Q: What does one-shot HSE06 on r2SCAN+rVV10 orbitals and geometries give for a free-standing ZrO₂ slab (parent phase: polar orthorhombic Pca21, orientation: (010), cation layers: 4) (polar c axis, coverage of 2 H₂O per 27 Å² on each face) (remark: not checked against measurements; it may have no barrier to the lower form; sensitive to the arrangement of H; only metastable; the k-mesh can miss a band edge)?
A: The ionisation energy (mean of both faces) is 8.14 eV, the electron affinity (mean of both faces) is 2.26 eV and the calculated band gap (counting any surface states) is 5.88 eV.